DFT results

Formula & Symmetry & Theory & Result \\
\hline
MgPtIn & F$\bar{4}$3m & DFT-LDA & bulk modulus 101 GPa \\
Sc$_{2}$PdCu & P4/mmm & PET-OMAD-S (machine-learned potential) & elastic constant C44 52.40 GPa; Poisson's ratio (Hill average) 0.320; longitudinal speed of sound in a polycrystal 4.951 km/s; transverse speed of sound in a polycrystal 2.549 km/s; elastic Debye temperature 330.8 K \\